Calculated properties

Calculations on rhombohedral Na₂SrMnBr₆ (R3) with r2SCAN+U+rVV10 yield a magnetisation of 0.20 T.

Calculations on hexagonal La₇Y₂ (P6̄2m) with r2SCAN yield a magnetisation of 0.007 T and a spin polarisation at Fermi level of 0.0 %.

Calculations on monoclinic NaAgVBr₆ (C2) with r2SCAN+U+rVV10 yield a magnetisation of 0.047 T.

Calculations on monoclinic C₂H₉Cl₂NNiO₄ (P2₁) with r2SCAN+U+rVV10 yield a magnetisation of 0.13 T.

With r2SCAN, we obtain for monoclinic WNi₈Pt₃ (Pm) a magnetisation of 0.45 T and a spin polarisation at Fermi level of -49 %.

Calculations on rhombohedral Cs₂SrU₃Se₈ (R3m) with r2SCAN+rVV10 yield a magnetisation of 0.13 T.

With r2SCAN+U+rVV10, we obtain for monoclinic NiSb₂F₈·6H₂O (P2₁/c) a magnetisation of 0.082 T.

Calculations on trigonal LiNpBe₂H₈ (P3̄m1) with r2SCAN yield a magnetisation of 0.40 T.

With r2SCAN+rVV10, we obtain for monoclinic KPuSnTe₃ (P2₁/m) a magnetisation of 0.26 T.

With r2SCAN, we obtain for tetragonal TiCu₂Zn (P4/mmm) a magnetisation of 0.21 T and a spin polarisation at Fermi level of 22 %.

Calculations on triclinic PuBr₂F₄ (P1̄) with r2SCAN+rVV10 yield a magnetisation of 0.32 T and a spin polarisation at Fermi level of 81 %.

With r2SCAN+U, we obtain for monoclinic CaCoTeO₆ (C2) a magnetisation of 0.11 T.

With r2SCAN, we obtain for monoclinic Na₃Ce₂MnS₆ (C2/m) a magnetisation of 0.26 T and a spin polarisation at Fermi level of 100 %.

With r2SCAN, we obtain for NbVMn2 (Pmma) a magnetisation of 0.27 T and a spin polarisation at Fermi level of 18 %.

Calculations on rhombohedral Y₂Mn₂Co₁₅ (R3̄m) with r2SCAN yield a magnetisation of 1.50 T and a spin polarisation at Fermi level of -46 %.

With r2SCAN, we obtain for tetragonal ZrMn₂Ni₉ (P4/mmm) a magnetisation of 0.93 T and a spin polarisation at Fermi level of -10 %.

Calculations on tetragonal Sc₃As₂ (P4/m) with r2SCAN yield a magnetisation of 0.11 T and a spin polarisation at Fermi level of -9 %.

Calculations on Eu11Cd6Sb12 (C2/m) with r2SCAN+rVV10 yield a magnetisation of 1.03 T and a spin polarisation at Fermi level of 83 %.

With r2SCAN+U, we obtain for cubic CsNiPO₄·6H₂O (F4̄3m) a magnetisation of 0.093 T.

Calculations on monoclinic Rb₂Ac₂PaSe₆ (C2/m) with r2SCAN+rVV10 yield a magnetisation of 0.028 T.

With r2SCAN, we obtain for tetragonal Y₅Pt₂Au (I4/mcm) a magnetisation of 0.047 T and a spin polarisation at Fermi level of -2 %.

Calculations on rhombohedral Rb₄Y₃UTe₈ (R3̄m) with r2SCAN+rVV10 yield a magnetisation of 0.058 T.

Calculations on monoclinic K₂LiCu₂Cl₆ (C2/m) with r2SCAN+rVV10 yield a magnetisation of 0.044 T and a spin polarisation at Fermi level of -100 %.

With r2SCAN+rVV10, we obtain for Sc5Bi4 (I4/m) a magnetisation of 0.023 T and a spin polarisation at Fermi level of -10 %.